{"formula": "Ta2CoNi2", "sg": "I4/mmm", "xc": "r2SCAN", "modulus of rigidity [GPa]": 76, "Young's modulus [GPa]": 206}
{"formula": "EuYbPCl", "sg": "P-3m1", "xc": "r2SCAN", "modulus of rigidity [GPa]": 23.6, "Young's modulus [GPa]": 59}